Calculated properties

compound  space group  system  theory  result
ZnInGaO4  R3m  K on Zn's site  HSE  acceptor ionization energy (0/1-) 0.71 eV; (0/1-) level's depth below the conduction band minimum 2.32 eV
In3AlSb4  No. 121  antisite Sb on the Al sublattice  DD-RSH-CAM  (2+/1+) level relative to the valence band maximum 0.46 eV; (2+/1+) level's depth below the conduction band minimum 0.45 eV; (1+/0) level relative to the valence band maximum 0.70 eV; donor ionization energy (1+/0) 0.21 eV